First-principles data

Calculations on a Zn atom (bonded to 5 O at 1.88 to 2.29 Å) in non-crystalline Ga-Zn oxide of metal composition Ga:Zn = 2:1 (defect-free, quenched sample 1) with LAK on r2SCAN geometries (remark: such values missed their lab check; a learned potential made the glass) yield a quadrupole coupling C_Q of ⁶⁷Zn of -33.1 MHz.

Calculations on a Zn atom (bonded to 5 O; 3.72 Å from the defect) at an O vacancy holding two H (charge 0; as two H on metals; the missing O was bonded to 1 Ga and 3 Zn; nearest metals Ga at 1.9 Å, Zn at 2.0 Å, Zn at 2.0 Å, Zn at 2.3 Å and Ga at 3.4 Å) in amorphous In-Ga-Zn oxide (In:Ga:Zn = 1:3:6) with LAK on r2SCAN geometries (remark: such values missed their lab check; a learned potential made the glass) yield a quadrupole coupling C_Q of ⁶⁷Zn of 12.0 MHz.

With r2SCAN, we obtain for a Zn atom (bonded to 5 O at 1.94 to 2.20 Å) in amorphous In-Ga-Zn oxide (In:Ga:Zn = 4:2:3) (defect-free, quenched sample 5) (remark: such values missed their lab check; a learned potential made the glass) a quadrupole coupling C_Q of ⁶⁷Zn of -21.2 MHz and a field-gradient asymmetry η of 0.08.

With r2SCAN, we obtain for a Zn atom (bonded to 4 O at 1.90 to 2.07 Å) in a-InGaZnO₄ at a low density of 4.75 g/cm³ (defect-free, quenched sample 6) (remark: such values missed their lab check; a learned potential made the glass) a quadrupole coupling C_Q of ⁶⁷Zn of 22.9 MHz and a field-gradient asymmetry η of 0.64.

Calculations on a Zn atom (bonded to 4 O at 1.93 to 2.02 Å) in non-crystalline In-Zn oxide of metal composition In:Zn = 1:3 (defect-free, quenched sample 3) with LAK on r2SCAN geometries (remark: such values missed their lab check; a learned potential made the glass; the sign means little, as η is near 1) yield a quadrupole coupling C_Q of ⁶⁷Zn of 14.4 MHz.

Calculations on a Zn atom (bonded to 4 O at 1.91 to 2.01 Å) in non-crystalline In-Zn oxide of metal composition In:Zn = 1:1 (defect-free, quenched sample 1) with r2SCAN (remark: such values missed their lab check; a learned potential made the glass) yield a quadrupole coupling C_Q of ⁶⁷Zn of 10.0 MHz and a field-gradient asymmetry η of 0.79.

With r2SCAN with semicore states, we obtain for a Zn atom (bonded to 4 O at 1.90 to 2.39 Å) in amorphous InGaZnO_x (In/Ga/Zn molar ratio 4/1/1) (defect-free, quenched sample 1) (remark: such values missed their lab check; a learned potential made the glass) a quadrupole coupling C_Q of ⁶⁷Zn of 34.6 MHz.

With r2SCAN, we obtain for a Zn atom (bonded to 4 O; 2.75 Å from the defect) at interstitial H (charge -1; as H on metal; nearest metals Zn at 1.7 Å, Zn at 1.8 Å, Zn at 2.7 Å, Zn at 3.1 Å and Zn at 3.2 Å) in amorphous InGaZnO_x (In/Ga/Zn molar ratio 5/1/6) (remark: such values missed their lab check; a learned potential made the glass; usually not the lowest form at this charge) a quadrupole coupling C_Q of ⁶⁷Zn of 13.0 MHz and a field-gradient asymmetry η of 0.87.

With LAK on r2SCAN geometries, we obtain for a Zn atom (bonded to 4 O at 1.93 to 2.13 Å) in amorphous InGaZnO_x (In/Ga/Zn molar ratio 1/1/4) (defect-free, quenched sample 1) (remark: such values missed their lab check; a learned potential made the glass) a quadrupole coupling C_Q of ⁶⁷Zn of -21.2 MHz.

Calculations on a Zn atom (bonded to 3 O; to 4 O without the defect; 3.84 Å from the defect) at interstitial H (charge -1; as a hydroxyl; nearest metals Zn at 2.5 Å, In at 2.7 Å, Ga at 2.7 Å, Ga at 2.9 Å and Ga at 3.0 Å) in amorphous InGaZnO_x (In/Ga/Zn molar ratio 2/1/2) with r2SCAN (remark: such values missed their lab check; a learned potential made the glass; it may ionize in a larger cell; metals trap two of the electrons, and in HSE06 such forms are almost never as stable as charge +1; includes a lasting rearrangement of the glass; the sign means little, as η is near 1) yield a quadrupole coupling C_Q of ⁶⁷Zn of 16.7 MHz and a field-gradient asymmetry η of 0.96.

With r2SCAN, we obtain for a Zn atom (bonded to 4 O; 3.45 Å from the defect) at interstitial H (charge -1; as H on metal; nearest metals Zn at 1.7 Å, In at 1.7 Å, Zn at 2.5 Å, In at 3.1 Å and In at 3.3 Å) in amorphous In-Ga-Zn oxide (In:Ga:Zn = 5:1:3) (remark: such values missed their lab check; a learned potential made the glass; usually not the lowest form at this charge; the sign means little, as η is near 1) a quadrupole coupling C_Q of ⁶⁷Zn of -10.6 MHz and a field-gradient asymmetry η of 0.91.

With LAK on r2SCAN geometries, we obtain for a Zn atom (bonded to 3 O; to 4 O without the defect; 2.64 Å from the defect) at an O vacancy (charge +2; the missing O was bonded to 1 Ga and 2 Zn; nearest metals Zn at 2.3 Å, Zn at 2.6 Å, Zn at 2.7 Å, Zn at 2.7 Å and Ga at 3.1 Å) in non-crystalline Ga-Zn oxide of metal composition Ga:Zn = 1:5 (remark: such values missed their lab check; a learned potential made the glass; includes a lasting rearrangement of the glass) a quadrupole coupling C_Q of ⁶⁷Zn of 54.4 MHz.

Calculations on a Zn atom (bonded to 4 O; 3.77 Å from the defect) at an O vacancy (charge +2; the missing O was bonded to 1 Ga and 3 Zn; nearest metals Ga at 2.5 Å, Zn at 2.6 Å, Zn at 2.7 Å, Zn at 2.8 Å and Ga at 3.6 Å) in amorphous Ga-Zn oxide (Ga:Zn = 1:1) with LAK on r2SCAN geometries (remark: such values missed their lab check; a learned potential made the glass; includes a lasting rearrangement of the glass) yield a quadrupole coupling C_Q of ⁶⁷Zn of -32.1 MHz.

Calculations on a Zn atom (bonded to 5 O; 2.48 Å from the defect) at interstitial H (charge -1; as a hydroxyl; nearest metals Zn at 2.5 Å, Zn at 2.6 Å, Ga at 2.7 Å, In at 2.8 Å and Ga at 3.0 Å) in amorphous InGaZnO_x (In/Ga/Zn molar ratio 2/1/1) with r2SCAN (remark: such values missed their lab check; a learned potential made the glass; the structure isn't a minimum in HSE06; metals trap two of the electrons, and in HSE06 such forms are almost never as stable as charge +1; includes a lasting rearrangement of the glass) yield a quadrupole coupling C_Q of ⁶⁷Zn of -25.1 MHz and a field-gradient asymmetry η of 0.67.

Calculations on a Zn atom (bonded to 4 O at 1.90 to 2.02 Å) in amorphous InGaZnO_x (In/Ga/Zn molar ratio 2/2/1) (defect-free, quenched sample 5) with r2SCAN with semicore states (remark: such values missed their lab check; a learned potential made the glass) yield a quadrupole coupling C_Q of ⁶⁷Zn of -14.2 MHz.

Calculations on a Zn atom (bonded to 5 O at 1.94 to 2.15 Å) in amorphous Ga-Zn oxide (Ga:Zn = 1:2) (defect-free, quenched sample 2) with LAK on r2SCAN geometries (remark: such values missed their lab check; a learned potential made the glass) yield a quadrupole coupling C_Q of ⁶⁷Zn of -16.0 MHz.